Computed values

Q: What does r2SCAN+D3(BJ) give for GeMg2O6Sn [C2/m]?
A: The Γ-point frequency of the computational cell's topmost phonon branch is 725.0 cm⁻¹.

Q: What does DFT (PBEsol) give for BaCaO6ScTa [F-43m]?
A: The Γ-point frequency of the computational cell's topmost phonon branch is 853.2 cm⁻¹.

Task: estimate the PET-OMat-S (machine-learned potential) result for Cu4PdZn3 [Im-3m].
Answer: Γ-point frequency of the computational cell's topmost phonon branch 240.7 cm⁻¹

Task: estimate the hybrid DFT (HSE06) result for 9R-ZnS [R3m].
Answer: Γ-point frequency of the computational cell's topmost phonon branch 336.5 cm⁻¹

Task: estimate the hybrid DFT (HSE06) result for BiO8SbV2 [P2].
Answer: Γ-point frequency of the computational cell's topmost phonon branch 941.0 cm⁻¹ and formation energy referenced to the C2 phases of BiVO4 and SbVO4 4.545 meV atom⁻¹

Q: What does HSE06+D3(BJ) give for As4OSSe4 [Cm]?
A: The Γ-point frequency of the computational cell's topmost phonon branch is 662.7 cm⁻¹.

Q: What does DFT (PBEsol) give for BaSrScSbO6 [Cm]?
A: The Γ-point frequency of the computational cell's topmost phonon branch is 754.5 cm⁻¹.

Task: estimate the hybrid DFT (HSE06) result for OSZn2 [Pm].
Answer: Γ-point frequency of the computational cell's topmost phonon branch 495.8 cm⁻¹ and formation energy referenced to the R3m phases of ZnO and ZnS 83.47 meV atom⁻¹

Task: estimate the DFT-LDA result for aluminium monoxide [I4/mmm].
Answer: Γ-point frequency of the computational cell's topmost phonon branch 727.4 cm⁻¹

Q: What does vdW-DF give for BrClIInMg [Pmmm]?
A: The Γ-point frequency of the computational cell's topmost phonon branch is 304.5 cm⁻¹.

Q: What does DFT (PBEsol) give for Cl6FeLi [P-1] (on the lattice of LiRuCl6)?
A: The Γ-point frequency of the computational cell's topmost phonon branch is 337.7 cm⁻¹ and the largest on-site spin moment is 2.216 μ_B.

Task: estimate the DFT (r2SCAN) result for SrCl2 [Pnma].
Answer: Γ-point frequency of the computational cell's topmost phonon branch 215.8 cm⁻¹

Q: What does hybrid DFT (HSE06) give for Cd2MgTe4Zn [Cm]?
A: The Γ-point frequency of the computational cell's topmost phonon branch is 263.8 cm⁻¹ and the formation energy referenced to the Cm phases of Cd3ZnTe4 and Mg3ZnTe4 is 0.382 meV atom⁻¹.

Q: What does DFT (r2SCAN) give for CsK3Ag2Sb2 [Pm]?
A: The Γ-point frequency of the computational cell's topmost phonon branch is 190.1 cm⁻¹ and the formation energy referenced to the Cmcm phases of K2AgSb and Cs2AgSb is 13.38 meV atom⁻¹.

Task: estimate the hybrid DFT (HSE06) result for Al4As2GeSe [I-42m].
Answer: Γ-point frequency of the computational cell's topmost phonon branch 389.1 cm⁻¹

Task: estimate the MACE-MPA-0 (machine-learned potential) result for AuCuHg2 [P4/mmm].
Answer: Γ-point frequency of the computational cell's topmost phonon branch 136.4 cm⁻¹